compound  case  theory  remark  smallest bonded Cu–Cu distance [Å]  max. Cu-Cu bond distance [Å]  r(Cu_surf–Cl_ads) [Å]
pristine Cu(100)  surface Cu atom (bonded to 8 Cu, and to Cl of the adsorbate; level with the adsorbate-free surface's top heavy atom; one of 4 alike) beside the adsorbed product of the step SiH2Cl2 → SiH2Cl* + Cl*, coverage 0.99 per nm²  r2SCAN+rVV10  the product may have lower forms  2.46  2.57  2.47